Task: estimate the HSE06 ΔSCF on r²SCAN geometries result for the (C_O–Ge_Al) defect complex in alpha-alumina (space group R-3c) (charge -1, atom: Al with 1 C at 1.86 Å and 5 O at 1.88 to 2.06 Å, 1.9 Å from the defect) (remark: such values missed their lab check, which had only other elements).
Answer: Al 2p core-level binding energy shift from the defect-free crystal -1.67 eV